Computed values

Task: estimate the DFT-r2SCAN result for YMg2Sn2 (P4/mmm, No. 123).
Answer: volume per atom 25 Å^3/atom

Q: What does DFT-r2SCAN give for Ca2ScUS6 (P21/c, No. 14)?
A: The volume per atom is 23 Å^3/atom.

Task: estimate the DFT-r2SCAN result for Ca4Zn (P-421c, No. 114).
Answer: volume per atom 36 Å^3/atom

Q: What does DFT-r2SCAN give for Ti3ZnC (Cmcm, No. 63)?
A: The volume per atom is 14 Å^3/atom.